Simulation summary

PBEsol ΔSCF on r²SCAN+rVV10 geometries gives an O atom (in HO2; bonded to H and O, and to Zn of the surface) of reacted H2O2 (split into HO2 (on Zn) and H (on O)) on bare amorphous InGaZnO4 substrate (coverage = 0.86/nm2) (remark: not checked against measurements; one small patch, and a learned potential made the glass; other products may be lower; less sure, as electrons probably drifted into a level that the hole pulls down) an O 1s CLS vs. gaseous H2O2 (O site bonded to H and O) of -0.89 eV.